Computed values

Calculations on an antiparallel bilayer of H-WTe2 on ZrS2 with its upper layer shifted 5/12 of the cell's long diagonal from AbC CbC stacking (sites lettered from the bottom, anions in capitals, strained to a common lattice, AbC AcA is at 1/3) with r2SCAN+rVV10 (remark: not checked against measurements; rough, as the gap is nearly or fully closed) yield an energy relative to AbC AcA stacking of 12.59 meV per unit cell, an interlayer spacing between the facing atomic planes of 3.299 Å and an electrostatic potential step (vacuum above minus below) of 448.6 mV.